Simulation summary

AlBN3Sc (space group P3m1) by PET-OMat-S (machine-learned potential) -> energy of formation -0.98 eV/atom
MnFe2Ni9 (space group P-3m1) by PBE -> energy of formation -0.10 eV/atom
SbSe5Ta (space group Cmcm) by SevenNet-0 (machine-learned potential) -> energy of formation -0.09 eV/atom
CaMgF4 (space group Pmn21) by PBE -> energy of formation -3.60 eV/atom
Al5BN6 (space group P3m1) by PBEsol -> energy of formation -1.32 eV/atom
PdSSe (space group Pca2_1) by PBE (remark: doubtful: it includes the strain energy of another functional's geometry) -> energy of formation -0.26 eV/atom
O3RuSb (space group P4mm) by PBE (remark: doubtful: it includes the strain energy of another functional's geometry) -> energy of formation -0.66 eV/atom
TaW2 (space group I4/mmm) by PBEsol -> energy of formation -0.11 eV/atom
Co6NbTi (space group P-6m2) by optB86b-vdW (remark: doubtful) -> energy of formation -0.25 eV/atom
ordered MgS0.5Se0.25Te0.25 (space group R3m) by PET-OMAD-S (machine-learned potential) -> energy of formation -1.18 eV/atom
O6RuSnSr2 (space group C2/m) by r2SCAN+rVV10 (remark: doubtful: it includes the strain energy of another functional's geometry) -> energy of formation -2.32 eV/atom
Al2CuNi (space group R3m) by LDA (remark: doubtful: it includes the strain energy of another functional's geometry) -> energy of formation -0.08 eV/atom
FeSb2F12 (space group I-42d) by PBE+U -> energy of formation -2.64 eV/atom
K2NiF4-type Ca2GeO4 by MACE-MPA-0 (machine-learned potential) -> energy of formation -2.60 eV/atom
TiHf (space group Pmm2) by PBEsol -> energy of formation 0.01 eV/atom
IrRu2Ni (space group P-6m2) by PET-OMat-S (machine-learned potential) -> energy of formation 0.08 eV/atom